Calculated properties

SG4 gives Sc2Ti2BiSb [Cmcm] a DOS near EF (about ±0.4 eV) of 1.102 states/eV per atom and a ΔE vs. I4mm order of 3.123 meV/atom.
GGA-PBEsol gives Fe3Co6Ni2Pd4 [Cm] (33% unlike-species pairs, Cm ordering) a DOS near EF (about ±0.4 eV) of 1.216 states/eV per atom, an electron spin polarization in an energy window around EF of -60.00 %, a max. atomic spin moment ms of 2.593 Bohr magnetons and an E − E(Cm order, 67% unlike pairs) of 8.700 meV/atom.
GGA-PBEsol predicts that CoNiSi [Pnma] (at 20 GPa) has a DOS near EF (about ±0.4 eV) of 0.717 states/eV per atom.
HISS predicts that Co3Pt4Cu5 [P3m1] (+1.5% uniaxial strain along [11-20]) has a DOS near EF (about ±0.4 eV) of 0.296 states/eV per atom, an electron spin polarization in an energy window around EF of 3.35 % and a max. atomic spin moment ms of 2.423 Bohr magnetons.